DFT results

| Formula | Symmetry | System | Theory | Remark | Result |
|---|---|---|---|---|---|
| A15 Mo3Al | Pm-3n | In substituting for Al, 1 in 8 | LDA | doubtful: it includes the strain energy of another functional's geometry | substitution energy 1.59 eV |
| Ag1 Cu4(101) surface | P4/mmm | 10.6 Å slab | r²SCAN | - | average distance from each atom to its closest neighbor 2.497 angstrom; slab thickness between the outermost nuclei 10.17 angstrom; min. internuclear distance 2.409 angstrom |
| Co2 Ni1 Ru3(11-20) surface | P3m1 | 6.6 Å slab | LDA | - | electronic density of states near the Fermi level (within about 0.2 eV) 1.398 states/eV per atom; spin polarization near the Fermi level -32.29 %; largest atomic spin magnetic moment 1.833 μ_B |
| Ca1 In2 | P63/mmc | Ag_In, 8.33% Ag-doped | GGA-PBEsol | - | electronic density of states near the Fermi level (within about 0.4 eV) 0.323 states/eV per atom |
| Al1 Pd8(001) surface | I4/mmm | 7.7 Å slab | HSE06 | - | theoretical bandgap 0.00 eV |
| Ga2 Ni5 Sb1(100) surface | I4/mmm | 7.5 Å slab | r²SCAN | - | work function Φ 4.61 eV |
| Lu2MnSe4 | I41/amd | Ti substituting for Lu, 1 in 8 | HSE06 | - | theoretical largest eigenvalue gap in the neighborhood of the Fermi level 1.736 eV; theoretical energy gap between occupied and unoccupied states 1.736 eV; M_tot per cell 21 μ_B; largest atomic spin magnetic moment 4.469 μ_B |
| Ba1 O3 Sr2(100) surface | Immm | 7.4 Å slab | HSE06 | - | theoretical bandgap 2.75 eV |